DFT results

Calculations on Tb6Ni2Sn [Immm] with r²SCAN yield a states at Fermi level with spin-orbit coupling of 0.85 per eV per atom.
Calculations on Mg4Pd2Sn5 [P2/m] with r²SCAN yield an elastic constant (C11) of 90.4 GPa, an elastic constant (C12) of 46.7 GPa, an elastic constant (C13) of 51.5 GPa, an elastic constant (C22) of 70.3 GPa, an elastic constant (C23) of 51.8 GPa and an elastic constant (C33) of 88.4 GPa.
With r²SCAN, we obtain for SrAgTe2S4 [I-42m] an electrons per atom (filled shells, Ag 4d) of 9.8, a band centre from the Fermi level (filled shells, Ag 4d) of -3.48 eV, an electrons per atom (filled shells, Te 5s) of 1.9, a band centre from the Fermi level (filled shells, Te 5s) of -11.53 eV, an electrons per atom (filled shells, Te 5p) of 3.5 and an electrons per atom (filled shells, S 3p) of 4.8.
With r²SCAN, we obtain for CaNb2Rh3 [P4/mmm] an absorption of a small sphere in water (400 to 700 nm) of 11 μm²/μm³ and an absorption of a small sphere in water (700 to 1350 nm) of 5.4 μm²/μm³.
With r²SCAN, we obtain for YAg2SbSe4 [P2/m] an elastic constant (C44) of 28.8 GPa, an elastic constant (C55) of 17.8 GPa, an elastic constant (C66) of 14.4 GPa, an elastic constant (C15) of -0.1 GPa, an elastic constant (C25) of 2.0 GPa and an elastic constant (C35) of -9.4 GPa.
With r²SCAN, we obtain for CaY2MgO [P4/mmm] a unscreened plasma energy of free electrons of 2.04 eV, a least unscreened plasma energy over polarisations of 1.19 eV, a lowest plasmon of 8.36 eV, a sunlight absorbed by an opaque piece of 50 %, a daylight through a 10 nm film of 28 % and a width of hyperbolic range of 0.00 eV.
Calculations on SrBi2SnO6 [R3] with r2SCAN+SOC yield a valence spin splitting of 27 meV, a valence spin splitting coefficient α of 0.15 eV Å and a conduction spin splitting of 460 meV.
With r2SCAN+rVV10, we obtain for La8PdAs3Te4 [R-3m] a field gradient Vzz (As) of -1.20 ×10²¹ V/m², a field gradient's asymmetry (As) of 0.89, a quadrupole coupling size (As) of 9.02 MHz and a highest NQR line (As) of 5.08 MHz.
Calculations on V6NiSi [Pm-3] with r²SCAN yield a net moment of 0.35 μB/atom.
Calculations on Gd3FeO6 [Cmc2_1] with r2SCAN+U yield an energy above hull of 9 meV/atom and a density of 7.45 g/cm³.
With r²SCAN, we obtain for Co2Ni5Rh4 [C2/m] a site moments (Co) of 2.11 μB.
Calculations on CaCu2AgAs2 [P-3m1] with r²SCAN yield a shear modulus of 22.2 GPa, a Young's modulus of 60.6 GPa, a Poisson ratio of 0.36, a density of 6.47 g/cm³, a hydrostatic bulk modulus of 66.2 GPa and a universal anisotropy index of 4.8.